DFT results

* Mo6C5 in C2/m: r2SCAN formation enthalpy -0.01 eV per atom